Formula & Symmetry & Case & Theory & Result \\
\hline
CuNiP & F-43m, #216 & Zn_Ni defect, 1 out of 8 & PBEsol+DMFT & largest lasting moment of a d shell in the paramagnet 0.084 μB; largest instantaneous moment of a d shell 0.995 μB \\
Ca₃Cu₂O₅ & Immm, #71 & - & PBEsol+DMFT & largest lasting moment of a d shell in the paramagnet 0.509 μB; largest instantaneous moment of a d shell 0.858 μB \\
ZrMoSi & Pnma, #62 & - & PBEsol+DMFT & largest lasting moment of a d shell in the paramagnet 0.084 μB; largest instantaneous moment of a d shell 1.734 μB; mass enhancement of the quasiparticles 1.061 \\
H-phase Ti₂AlN & - & Cr_Ti defect, 1 out of 16 & PBEsol+DMFT & largest lasting moment of a d shell in the paramagnet 1.339 μB; largest instantaneous moment of a d shell 2.436 μB \\